{"compound": "MgPdCm₂O₆", "space_group": "P2₁/c, No. 14", "method": "r²SCAN", "electron mass (along b) [m_e]": 2.0, "electron mass (at 9° from the normal to the ab plane) [m_e]": 3.5, "electron mass (at 9° from a) [m_e]": 3.8}
{"compound": "CsSrTiBr₆", "space_group": "P1, No. 1", "method": "r2SCAN+U+rVV10", "electron mass (at 7° from b) [m_e]": 5.2, "electron mass (along a) [m_e]": 16, "electron mass (at 7° from the normal to the ab plane) [m_e]": 36}
{"compound": "MnIn₂PuO₈", "space_group": "Cmmm, No. 65", "method": "r²SCAN", "electron mass (along c) [m_e]": 1.4, "electron mass (along a) [m_e]": 1.8, "electron mass (along b) [m_e]": 3.7}
{"compound": "La₂Nd₂O₄Se₃", "space_group": "Amm2, No. 38", "method": "r²SCAN", "electron mass (along a) [m_e]": 0.097, "electron mass (along b) [m_e]": 1.6, "electron mass (along c) [m_e]": 2.8}
{"compound": "Na₂CrHf₂S₆", "space_group": "C2/m, No. 12", "method": "r²SCAN", "electron mass (along b) [m_e]": 0.82, "electron mass (normal to the bc plane) [m_e]": 1.3, "electron mass (along c) [m_e]": 4.3}
{"compound": "K3Gd(C2O4)3·3H2O", "space_group": "P-1", "method": "r2SCAN+rVV10", "electron mass (along c) [m_e]": 10}
{"compound": "CaC₂", "space_group": "R-3m, No. 166", "method": "r²SCAN", "electron mass (in the ab plane) [m_e]": 0.74, "electron mass (along c) [m_e]": 1.1}
{"compound": "BaAgPuSe₃", "space_group": "Cmcm, No. 63", "method": "r2SCAN+rVV10", "electron mass (along c) [m_e]": 3.1, "electron mass (along a) [m_e]": 6.5}
{"compound": "Na₃TbEr₂Te₆", "space_group": "C2/m, No. 12", "method": "r2SCAN+rVV10", "electron mass (along b) [m_e]": 0.39, "electron mass (along a) [m_e]": 0.39, "electron mass (normal to the ab plane) [m_e]": 0.63}
{"compound": "Cs₆AlAs₃", "space_group": "P2₁/m, No. 11", "method": "r2SCAN+rVV10", "electron mass (at 18° from [101]) [m_e]": 0.28, "electron mass (at 9° from [10−1]) [m_e]": 0.34, "electron mass (along b) [m_e]": 0.59}
{"compound": "La₂Th₂O₇", "space_group": "P-4m2, No. 115", "method": "r²SCAN", "electron mass (in the ab plane) [m_e]": 0.71, "electron mass (along c) [m_e]": 2.5}
{"compound": "CsNa₂Cu₃P₂", "space_group": "R-3m, No. 166", "method": "r²SCAN", "electron mass (in the ab plane) [m_e]": 0.15, "electron mass (along c) [m_e]": 0.63}
{"compound": "SrCaGeS₄", "space_group": "P2₁/m, No. 11", "method": "r²SCAN", "electron mass (along b) [m_e]": 0.50, "electron mass (at 6° from the normal to the bc plane) [m_e]": 1.1, "electron mass (at 6° from c) [m_e]": 2.4}
{"compound": "Rb₃Ca₂Cl₇", "space_group": "I4/mmm, No. 139", "method": "r2SCAN+rVV10", "electron mass (in the ab plane) [m_e]": 0.45, "electron mass (along c) [m_e]": 0.50}
{"compound": "TeS₂", "space_group": "Pbcn, No. 60", "method": "r2SCAN+rVV10", "electron mass (along c) [m_e]": 0.31, "electron mass (along b) [m_e]": 0.40, "electron mass (along a) [m_e]": 0.59}
{"compound": "HoCrTeO6", "space_group": "P-31c", "method": "r2SCAN+U", "electron mass (in the ab plane) [m_e]": 0.83, "electron mass (along c) [m_e]": 1.1}
{"compound": "InSbS", "space_group": "C2/m, No. 12", "method": "r2SCAN+rVV10", "electron mass (at 5° from the normal to the ab plane) [m_e]": 0.18, "electron mass (along b) [m_e]": 0.20, "electron mass (at 5° from a) [m_e]": 0.29}
{"compound": "TlCaPO4", "space_group": "P21/m", "method": "r2SCAN+rVV10", "electron mass (along b) [m_e]": 0.64, "electron mass (at 2° from a) [m_e]": 0.78, "electron mass (at 2° from the normal to the ab plane) [m_e]": 1.2}
{"compound": "BaSrCa₂Sb₂O", "space_group": "I4mm, No. 107", "method": "r2SCAN+rVV10", "electron mass (in the ab plane) [m_e]": 0.16, "electron mass (along c) [m_e]": 1.1}
{"compound": "PbPrO₂Cl", "space_group": "P2₁/m, No. 11", "method": "r²SCAN", "electron mass (along b) [m_e]": 0.55, "electron mass (at 2° from the normal to the ab plane) [m_e]": 1.3, "electron mass (at 2° from a) [m_e]": 3.7}
{"compound": "C₁₄H₁₂CdN₄OS₂", "space_group": "C2/c, No. 15", "method": "r2SCAN+rVV10", "electron mass (along a) [m_e]": 1.8, "electron mass (along b) [m_e]": 2.3, "electron mass (normal to the ab plane) [m_e]": 4.1}
{"compound": "Cs₂KMnF₆", "space_group": "I4/mmm, No. 139", "method": "r2SCAN+U", "electron mass (in the ab plane) [m_e]": 4.0}
{"compound": "Cs2H2Po", "space_group": "C2/c", "method": "r2SCAN+rVV10", "electron mass (along b) [m_e]": 0.61, "electron mass (at 7° from a) [m_e]": 0.64, "electron mass (at 7° from the normal to the ab plane) [m_e]": 0.71}
{"compound": "Zn₂Ti₃O₈", "space_group": "P6₃mc, No. 186", "method": "r²SCAN", "electron mass (in the ab plane) [m_e]": 1.9}
{"compound": "YAlTiO₅", "space_group": "Pbam, No. 55", "method": "r²SCAN", "electron mass (along c) [m_e]": 1.2, "electron mass (along b) [m_e]": 2.1, "electron mass (along a) [m_e]": 4.1}
{"compound": "C₈H₁₄CdCl₂N₆O₂", "space_group": "P-1, No. 2", "method": "r2SCAN+rVV10", "electron mass (at 9° from b) [m_e]": 2.2, "electron mass (at 10° from the normal to the bc plane) [m_e]": 5.2}
{"compound": "CaZnOSe", "space_group": "Cmc2₁, No. 36", "method": "r²SCAN", "electron mass (along a) [m_e]": 0.23, "electron mass (along b) [m_e]": 0.25, "electron mass (along c) [m_e]": 0.32}
{"compound": "Ta₃SI₇", "space_group": "P3m1, No. 156", "method": "r2SCAN+rVV10", "electron mass (in the ab plane) [m_e]": 2.2, "electron mass (along c) [m_e]": 0.63}
{"compound": "K2CaI2Br2", "space_group": "Immm", "method": "r2SCAN+rVV10", "electron mass (along a) [m_e]": 0.32, "electron mass (along b) [m_e]": 0.71, "electron mass (along c) [m_e]": 1.2}
{"compound": "NiCr₂Ti₃(PO₄)₆", "space_group": "P1, No. 1", "method": "r2SCAN+U", "electron mass (at 19° from [1−1−1]) [m_e]": 14, "electron mass (at 26° from [111]) [m_e]": 37}
{"compound": "MnS₂O₆F₂", "space_group": "P-3, No. 147", "method": "r2SCAN+U+rVV10", "electron mass (in the ab plane) [m_e]": 0.59, "electron mass (along c) [m_e]": 0.63}
{"compound": "CH₆MnN₁₀", "space_group": "P2₁/c, No. 14", "method": "r2SCAN+rVV10", "electron mass (at 5° from c) [m_e]": 1.7, "electron mass (at 5° from the normal to the bc plane) [m_e]": 2.8, "electron mass (along b) [m_e]": 4.3}